First-principles data

crystal; symmetry; case; theory; remark; result
TiAl3; I4/mmm, tetragonal; Cr_Al, the lowest of the inequivalent sites, rich limits set by the pure elements or spontaneous vacancies, ignoring other compounds; PBEsol on r2SCAN geometries; not checked against measurements; "defect formation energy of dissolved Cr, Ti-rich chemical potentials, bulk Cr reference 1.09 eV; defect formation energy of dissolved Cr, Al-rich chemical potentials, bulk Cr reference 1.63 eV"
nitrogen interstitial in the subsurface region of tetragonal WSi2(112) (Si-terminated); -; the most weakly bound atom of an adsorbed layer of 4.8 N atoms/nm² (4 per cell), with the others left on the surface, most stable site up to 2.15 Å deep; r2SCAN+rVV10 on rescaled rev-vdW-DF2 geometries; the same calculation in rev-vdW-DF2 missed its lab check on pure metals; energy relative to adsorbed N 1.79 eV
NH3-promoted aqueous-phase hydrolysis of the Ge-Si linkage in the Ge(SiH3)2(OH)-SiH3 cluster representing SiGe; -; 3 further explicit waters, etchant at 1 mol/L, an alternative to the lowest path found, direct path with no adduct; r2SCAN-D4/SMD//B3LYP-D4; "this method missed its lab check; rough, as a constrained structure stands in for a saddle; ωB97M-V's barriers for Ge and SiGe are far above those from measured etch rates"; effective activation Gibbs energy at 25 °C (maximum rise above the lowest preceding minimum, reactants included) 116.3 kJ/mol
Si diffusion along the coherent interface of Rh(111) with Ru(0001); -; matched at 1:1 surface cells, rotated by 0°, Ru strained by -0.6% and -0.6%; DFT-PBEsol; "the same calculation in r2SCAN missed its lab check; an idealized interface"; "relative stability of substitutional Si (energy above the lowest-energy Si state there) 0.00 eV; energy of substitutional Si paired with an Rh-site vacancy, relative to the lowest-energy Si state there 1.85 eV"
BN; F-43m; interstitial N, net spin 1 μB at charge 0 and 0 μB at charge -1; DD-r2SCAN; such values missed their lab check; "emission FWHM at 0 K for electron capture in charge state 0 0.71 eV; emission FWHM at 0 K for hole capture in charge state -1 0.56 eV"
amorphous InGaZnO4 of low density (5.24 g/cm³); -; "O atom (of a hydroxyl; neighbours Zn at 2.03 Å (which has 4 O), Zn at 2.08 Å (4 O), Zn at 2.10 Å (4 O); H at 0.966 Å; 0.97 Å from the defect) at interstitial H (charge +1; as a hydroxyl; nearest metals Zn at 2.7 Å, Zn at 2.7 Å, Zn at 2.7 Å, Zn at 3.5 Å and In at 3.8 Å)"; r2SCAN with a full core hole; "such values missed their lab check; a learned potential made the glass"; "change in oxygen K-edge X-ray absorption onset energy from that of the same atom without the defect 2.49 eV; shift in the center of gravity of the O K-edge absorption relative to the same atom without the defect 1.07 eV"
isolated neutral La–Pb atom pair; -; lowest electronic state found, spin-unrestricted; scalar-relativistic ωB97M-V; unlike r2SCAN's; twice the total spin projection (2S_z) at 0.7 Å 3
interstitial Mo in amorphous Hf2Si2O5N2; -; charge +1, Fermi level at mid-gap, mean over cells' lowest sites; HSE06 on r2SCAN geometries; "not checked against measurements; a learned potential made the glass"; dissolution energy with respect to a free Mo atom -2.68 eV
(101) surface of α-cristobalite SiO2 with 4.9 Q³ silanols/nm²; -; band of the torsion of OH bonded to Si (one mode per cell) at the reacting site after the step O-MoCl4* + SiH4 → O-MoHCl3* + SiH3Cl (earlier: MoCl5 binds at O-H and loses Cl as HCl), 1.6 nm² cell; DFT-PBEsol; "such values missed their lab check in r2SCAN+rVV10; the product may have lower forms"; vibrational frequency in the harmonic approximation 477 cm-1
(100) facet of HfF4; -; ligand transfer F* + BF2Cl → Cl* + BF3, which hands Cl to a top Hf atom (originally bonded to 6 F), 1.52 nm² cell; r2SCAN+rVV10; -; d_Cl-Hf (new bond, product) 2.30 angstrom
Si(111), with one H on each top Si atom; -; "etch step Br2(g) → Br (on a further H) + Br (on a further Si), with the surface's Si-Si and Si-H parted, which frees HBr, with the surface's Si-H formed (the first reaction of Br2 near the Si-Si back bond of (*Si)2SiBr2; once the site has reacted with 1 HBr), 1.15 nm² cell"; rev-vdW-DF2//r2SCAN+rVV10; not checked against measurements; "binding energy of the reactant on the surface before reaction (negative if bound) -0.42 eV; energy of reaction, separated reactants to product -0.10 eV"
ZrC; Fm-3m, cubic; Fe solute, rich limits set by the pure elements or spontaneous vacancies, ignoring other compounds; PBEsol on r2SCAN geometries; not checked against measurements; "equilibrium Ea for interstitial diffusion from the ground-state site, Zr-rich 2.09 eV; equilibrium Ea for interstitial diffusion from the ground-state site, C-rich 3.06 eV"